- amorphous As2Se3, reaction As-As + H2 → As-H + H-As of one molecule with one As-As bond, at one 2.54 Å bond picked for a low product, with the attacked As bonded to 2 Se and 1 As, and the leaving As to 2 Se and 1 As at angles of 84° and 114° to the bond: r2SCAN on r2SCAN+rVV10 geometries (remark: barely checked against measurements; a learned potential made the glass; probably about 0.2 eV too low, to judge by coupled cluster on molecules; a higher saddle may lie on the way) transition-state energy relative to the gas-phase molecule and pristine glass 1.89 eV, ETS − E(lowest state of the molecule beside the bond) 1.73 eV